First-principles data

Q: What does transition-state theory on optB88-vdW//r2SCAN+rVV10 give for the reaction O-H* + Ru(tmm)(CO)3 → O-Ru(CO)3(tmm·H)* (Ru(tmm)(CO)3 = tricarbonyl(trimethylenemethane)ruthenium) at a full inhibitor layer of trimethoxy(propyl)silane (bound by Si(nPr)(OMe)3 + H* → SiC5H13O2* + CH4O; 2.8 per nm²) on amorphous SiO$_{2}$ surface bearing 4.1 OH groups per nm² (surface cell area 1.45 nm², p = 10 Pa) (remark: not checked against measurements; an upper limit; from a constrained structure, not a true saddle; one patch of a glass that a learned potential made; the slab has a lower form; the true top may be higher; with estimated vibrations)?
A: The log10(k/s⁻¹) from the adsorbed state at 250 °C is -8.5.